Computed values

[HSE06] O-substitutional P in freestanding ML BiOCl (remark: such sites, shapes and spins missed their lab check): total magnetic moment (spin only) in charge state +2 = 1 μB, nearest-neighbor distance of the P atom (to O) in the +2 charge state = 1.59 angstrom, Bader charge of the P atom in charge state +2 = 0.66 e, total magnetic moment (spin only) in charge state +1 = 0.0 μB, nearest-neighbor distance of the P atom (to O) in the +1 charge state = 1.61 angstrom, Bader charge of the P atom in charge state +1 = 0.43 e
[HSE06] interstitial H near the interface of amorphous SiO2 on β-Ga2O3(-201), 1.5 Å into the amorphous SiO2 from interface 2, bonded to 1 O at charge +1, bonded to 1 Ga at charge -1 (remark: one site in one model): net spin moment of the cell at charge +1 = 0.00 μB, d_min of the H atom (bond to O, q = +1) = 0.965 angstrom, intrinsic atomic orbital (IAO) partial charge of H in charge state +1 = 0.43 e
[HSE06] As vacancy near the HfO2/Ga-terminated GaAs(001) interface, 7.6 Å into the GaAs from interface 1, the upper cation-terminated (001) face of GaAs against HfO2, at a site bonded to 4 Ga (remark: one site in one model): net spin moment of the cell at charge -2 = 1 μB, closest Ga–Ga distance across the vacancy at charge -2 = 2.53 angstrom, highest Hirshfeld atomic spin density, on Ga, q = -2 = 0.24 μB
[HSE06] near-interface As vacancy in Al2O3/In0.5Ga0.5As(110), 0.6 Å into the In0.5Ga0.5As from interface 1, the upper (110) face of In0.5Ga0.5As against Al2O3, at a site bonded to 1 Al + 2 Ga + 1 In (remark: one site in one model): net spin moment of the cell at charge +3 = 0.00 μB, shortest Ga–In separation across the vacancy, charge state +3 = 4.53 angstrom
[HSE06] C vacancy with added H near the interface of nitrided SiO2 on the polar faces of 4H-SiC, 3.8 Å into the 4H-SiC from interface 1, the Si face, (0001), of 4H-SiC against nitrided SiO2 (remark: one site in one model; the passivant doesn't stay bonded at the defect; the defect moves or rebonds away from this site): net spin moment of the cell at charge -2 = 1 μB, d_min of the H atom (bond to C, q = -2) = 1.096 angstrom, intrinsic atomic orbital (IAO) partial charge of H in charge state -2 = 0.20 e, highest Hirshfeld atomic spin density, on Si, q = -2 = 0.29 μB
[r2SCAN] an extra Y atom in amorphous Si2N2O, charge +1, mean over cells (remark: a learned potential made the glass; the guest binds to a flaw of the glass in some cells): net magnetic moment (spin) before the hop = 0.0 μB, distance between Y and the closest neighboring atom in the initial configuration for migration = 2.07 angstrom, distortion energy of the amorphous matrix in the initial state of migration = 6.70 eV
[HSE06] near-interface Zn_Si in a-SiO2/a-InGaZnO4 (model 2), 1.9 Å into the amorphous SiO2 from interface 2, at a site bonded to 4 O (remark: one site in one model): net spin moment of the cell at charge -2 = 0.00 μB, d_min of the Zn atom (bond to O, q = -2) = 1.865 angstrom, intrinsic atomic orbital (IAO) partial charge of Zn in charge state -2 = 1.52 e
[HSE06] W on Ga's site with added H near the interface of amorphous Al2O3 on β-Ga2O3(-201), 7.0 Å into the β-Ga2O3 from interface 1 (remark: one site in one model; the passivant doesn't stay bonded at the defect; its depth differs with its charge): net spin moment of the cell at charge +4 = 0.00 μB
[HSE06] O vacancy with added N near the interface of amorphous Al2O3 on ZnO(11-20), 0.5 Å into the ZnO from interface 1 (remark: one site in one model): net spin moment of the cell at charge -1 = 0.00 μB, d_min of the N atom (bond to Al, q = -1) = 1.825 angstrom, intrinsic atomic orbital (IAO) partial charge of N in charge state -1 = -1.61 e
[HSE06] nitrogen on the oxygen site near the Al2O3/Al0.25Ga0.75N(0001) interface, 4.5 Å into the amorphous Al2O3 from interface 2, the N face, (000-1), of Al0.25Ga0.75N against Al2O3, at a site bonded to 3 Al (remark: one site in one model): net spin moment of the cell at charge -1 = 0.00 μB, d_min of the N atom (bond to Al, q = -1) = 1.828 angstrom, intrinsic atomic orbital (IAO) partial charge of N in charge state -1 = -1.12 e
[HSE06] O vacancy with added H near the amorphous ZrO2/amorphous Al2O3 interface, 0.9 Å into the amorphous Al2O3 from interface 1 (remark: one site in one model): net spin moment of the cell at charge +1 = 0.00 μB, d_min of the H atom (bond to Al, q = +1) = 1.650 angstrom, intrinsic atomic orbital (IAO) partial charge of H in charge state +1 = -0.28 e
[HSE06] SiO2/Si(110), Si dangling bond (backed by three Si, a centre of the Pb family) with added Cl near the interface, 0.8 Å into the Si from interface 2 (remark: one site in one model): net spin moment of the cell at charge 0 = 0.00 μB, d_min of the Cl atom (bond to Si, q = 0) = 2.043 angstrom, intrinsic atomic orbital (IAO) partial charge of Cl in charge state 0 = -0.24 e
[HSE06] gallium vacancy near the interface of Si3N4 with the two polar faces of Al0.25Ga0.75N, 5.8 Å into the Al0.25Ga0.75N from interface 1, the metal face, (0001), of Al0.25Ga0.75N against Si3N4, at a site bonded to 4 N (remark: one site in one model; a broken-symmetry spin state): net spin moment of the cell at charge +1 = 0.00 μB, closest N–N distance across the vacancy at charge +1 = 3.53 angstrom, highest Hirshfeld atomic spin density, on N, q = +1 = -0.75 μB
[HSE06] O_i near the interfaces of the ZrO2/SiO2/Si(001) stack, 0.9 Å into the amorphous SiO2 from interface 1, the upper (001) face of Si against SiO2, bonded to 2 Si at charge +1, bonded to 2 Si at charge -2 (remark: one site in one model; its rebonding leaves an atom further out short of a bond; the defect moves or rebonds away from this site): net spin moment of the cell at charge +1 = 1 μB, d_min of the O atom (bond to Si, q = +1) = 1.626 angstrom, intrinsic atomic orbital (IAO) partial charge of O in charge state +1 = -0.91 e, highest Hirshfeld atomic spin density, on Si, q = +1 = 0.33 μB
[HSE06] free-standing pentagonal PdSe2 ML with Sb on one Se site (remark: such sites, shapes and spins missed their lab check): total magnetic moment (spin only) in charge state -1 = 0.0 μB, nearest-neighbor distance of the Sb atom (to Pd) in the -1 charge state = 2.58 angstrom, Bader charge of the Sb atom in charge state -1 = 0.55 e
[HSE06] Ga on Mo's site in free-standing monolayer 2H-MoSe2 (remark: the spin is unsure; such sites, shapes and spins missed their lab check): total magnetic moment (spin only) in charge state +1 = 2 μB, total magnetic moment (spin only) in charge state 0 = 3 μB, total magnetic moment (spin only) in charge state -1 = 2 μB
[HSE06] Si vacancy near the Si4O5N2/Si(001) interface, 1.0 Å into the Si from interface 1, at a site bonded to 1 O + 3 Si (remark: one site in one model): net spin moment of the cell at charge -1 = 1 μB, shortest O–Si separation across the vacancy, charge state -1 = 1.72 angstrom, highest Hirshfeld atomic spin density, on Si, q = -1 = 0.48 μB
[HSE06] Al vacancy near the interface of pseudomorphic Al0.5Ga0.5N on GaN(0001), 4.1 Å into the Al0.5Ga0.5N from interface 1, the Ga face, (0001), of GaN against Al0.5Ga0.5N, at a site bonded to 4 N (remark: one site in one model): net spin moment of the cell at charge -3 = 0.00 μB, closest N–N distance across the vacancy at charge -3 = 3.55 angstrom
[r²SCAN+rVV10] one O atom on an unsupported h-BN monolayer with a 21.8° misorientation tilt boundary of five- and seven-membered rings bearing B–B bonds, the relaxed defect's two sides differ, and one is called the upper, at the transition state for passing through (remark: bonds of the sheet break open): total spin moment M_s = 0.00 μB
[HSE06+D3(BJ)] O dangling bond (backed by three Hf) with added H near the interface of amorphous HfO2 on monolayer MoS2, 1.5 Å into the amorphous HfO2 from interface 2 (remark: one site in one model): net spin moment of the cell at charge 0 = 0.00 μB
[HSE06+D3(BJ)] H-decorated V_N near the interface of h-BN on 1L WSe2, 1.9 Å into the h-BN from interface 1 (remark: one site in one model): net spin moment of the cell at charge +2 = 0.00 μB, d_min of the H atom (bond to B, q = +2) = 1.425 angstrom, intrinsic atomic orbital (IAO) partial charge of H in charge state +2 = 0.00 e
[HSE06] Ge dangling bond (backed by two Si and one Ge) with added OH near the interface of SiO2 on relaxed Si0.75Ge0.25(001), 0.9 Å into the Si0.75Ge0.25 from interface 1 (remark: one site in one model): net spin moment of the cell at charge 0 = 0.00 μB
[HSE06+D3(BJ)] an O vacancy with added 2 H near the interface of amorphous HfO2 on monolayer WS2, 1.1 Å into the amorphous HfO2 from interface 1 (remark: one site in one model): net spin moment of the cell at charge +1 = 1 μB, highest Hirshfeld atomic spin density, on Hf, q = +1 = 0.26 μB
[r2SCAN] one Y atom incorporated in the a-SiC:H network with 42% H, charge +1, mean over cells (remark: the glass is a bond-switching model): N↑ − N↓ at the saddle point of migration = 0.0 μB, nearest-neighbor distance of Y at the transition state of migration = 1.95 angstrom, E_strain(TS) of the amorphous host, migration = 4.14 eV